Simulation summary

Q: What does DFT (r2SCAN) give for Pd$_6$CuAu (space group No. 123)?
A: The incompressibility is 175 GPa.

Task: estimate the DFT (r2SCAN) result for Sr$_2$Rh$_3$Ge (space group No. 166).
Answer: incompressibility 109 GPa

Task: estimate the DFT (r2SCAN) result for Y$_3$WO$_6$(BO$_3$) (space group No. 173).
Answer: incompressibility 126 GPa

Q: What does DFT (r2SCAN) give for ScZr$_2$As (space group No. 63)?
A: The incompressibility is 99 GPa.